r2SCAN meta-GGA predicts that C4TaW2Zr (C2/m, no. 12) (pressurized to 1.5 GPa) has an average volume per atom of 11 Å3/atom.

SCAN+rVV10 gives AuIn2Mg2PdZr2 (P-4m2, no. 115) a reflectance R at λ = 589 nm of 43.88 %, a refractive index at 589 nm of 2.699, an imaginary part of the refractive index at 589 nm of 2.357, a refractive index at 193 nm of 1.595 and an imaginary part of the refractive index at 193 nm of 2.329.

r2SCAN meta-GGA predicts that CrO2Zn (Cmmm, no. 65) (remark: doubtful: it includes the strain energy of another functional's geometry) has a formation energy per atom of -1.6 eV/atom.

DFT-LDA gives LuAsSb (P4/nmm) (on the lattice of CeAsSb) a calculated band gap Eg of 0.0 eV.

SevenNet-0 (machine-learned potential) gives MnFe3S4 (P-42m) an average volume per atom of 17 Å3/atom.

GGA-PBEsol gives Ta2TiW5 (Pm, no. 6) an electronic DOS in a window of about ±0.2 eV centered on the Fermi energy of 0.805 states/eV per atom.

HSEsol gives B3InN2P2 (Pmm2, no. 25) (+3% (010) biaxial strain, out-of-plane dimension fixed) a calculated minimum direct energy gap of 0.799 eV and a median energy of optical transitions of 2.717 eV.

r2SCAN meta-GGA gives CrMo4Si3 (I4/mcm, no. 140) ((100) plane strained biaxially by +1%) an average volume per atom of 14 Å3/atom.

RS-DDH predicts that Ca2CdTe3 (Immm, no. 71) (cell parameters taken from Ca2MgTe3) has a calculated band gap Eg of 1.7 eV.

GGA-PBEsol gives InMg5Ni (P4/mmm, no. 123) an average volume per atom of 20 Å3/atom.

r2SCAN meta-GGA predicts that GeTiO3 (P4mm) (at 16 GPa) (remark: doubtful) has an average electron effective mass of 0.95 m₀.

PET-OMat-S (machine-learned potential) gives Au4Ga4Ni3PdPt4 (I4mm, no. 107) a formation energy per atom of -0.3 eV/atom.